* a-Al2O3 (7.2 OH/nm²), reaction Mo(CO)6 → Mo(CO)5* + CO at a full inhibitor layer of acetylacetone (enol) (bound by Hacac + OH* → C5H7O2* + H2O; 3.6 per nm²), less one molecule per cell,, surface cell area 1.11 nm², p = 10 Pa: transition-state theory on r2SCAN+rVV10 (remark: not checked against measurements; one patch of a glass that a learned potential made; the slab has a lower form; with estimated vibrations) log10(A / s⁻¹) for the reaction from the adsorbed state at 250 °C 13.3, log10 of the rate constant from the adsorbed state in s⁻¹ at 250 °C -2.4